CuAlZrSiN4 (Pc) was studied in hybrid DFT (HSE06), where its calculated bandgap energy equals 3.11 eV.

Within rev-vdW-DF2, monoclinic Ga₈SbBr₈Cl₇ (C2, No. 5) is found to have a calculated bandgap energy of 1.41 eV.

Within r2SCAN+rVV10, rhombohedral MoV₆Se₁₁S₃ (R3, No. 146) is found to have a calculated bandgap energy of 0.00 eV.

orthorhombic AcYN₂ (Pna2₁, No. 33) was studied in r2SCANh, where its calculated bandgap energy equals 2.13 eV.

Within hybrid DFT (HSE06), monoclinic BeCa₂GeSiO₇ (P2₁, No. 4) is found to have a calculated bandgap energy of 6.20 eV.

rhombohedral Cs₂B₄C₅N₃ (R3̄m, No. 166) was studied in r2SCAN+rVV10, where its calculated bandgap energy equals 0.00 eV.

orthorhombic BeZn₂S₃ (Cmc2₁, No. 36) was studied in hybrid DFT (HSE06), where its calculated bandgap energy equals 4.22 eV.

triclinic sodium bichromate (Na₂Cr₂O₇) (P1̄, No. 2) was studied in DFT (r2SCAN), where its calculated bandgap energy equals 2.88 eV.